Calculated properties

Calculations on an In atom (in C10H14InO4; bonded to 4 O, and to 2 O of the surface) of the adsorbed product of the step O-H* + In(acac)3 → O-In(acac)2* + Hacac on hydroxylated wurtzite ZnO(0001), with 5.6 bridging OH per nm² (coverage 0.92 per nm²) with PBEsol ΔSCF on r2SCAN+rVV10 geometries (remark: not checked against measurements; the slab has an unscreened polarization field; the product may have lower forms) yield a core-level In 3d5/2 binding-energy shift (relative to In bonded to 6 O in gaseous In(acac)3) of -2.06 eV.
Calculations on GaN (wurtzite), Ca content 25% and Nb content 12.5% of cation sites (zero stress, one Ga30Ca12Nb6N48 special quasirandom structure (SQS), single-domain) with r2SCAN+rVV10 yield a clamped-ion elastic constant C33 of 328 GPa.
Calculations on the gas-phase ligand exchange Hf(N(CH3)2)4 + AlH(CH3)2 → HfH(N(CH3)2)3 + Al(N(CH3)2)(CH3)2 with collision-limit rate theory on ωB97M-V//ωB97X-D3(BJ) (remark: not checked against measurements; no saddle was found, and the real rate may be far lower; the pair may be trapped as a complex) yield a common logarithm of an upper bound on the high-pressure-limit reaction probability per collision at 100 °C of -0.4, a common logarithm of an upper bound on the high-pressure-limit reaction probability per collision at 200 °C of -0.4, a common logarithm of an upper bound on the high-pressure-limit reaction probability per collision at 300 °C of -0.4 and a common logarithm of an upper bound on the high-pressure-limit reaction probability per collision at 400 °C of -0.4.
Calculations on Ti diffusion along the coincidence interface of Rh(111) with Ta-terminated WC-type TaN(0001) (16:13 supercell match, relative rotation 13.9°, with the strain (1.5% and 1.5%) applied to TaN) with RPBE (remark: the same calculation in r2SCAN missed its lab check; an idealized interface) yield an activation energy Q for diffusion parallel to [-101], incl. any defect formation of 2.84 eV, an activation energy Q for diffusion parallel to [1-21], incl. any defect formation of 2.84 eV, an activation energy difference relative to bulk diffusion, along the easiest direction of -0.62 eV and a difference between grain-boundary and bulk activation energies plus segregation energy (lowest-barrier direction) of -0.48 eV.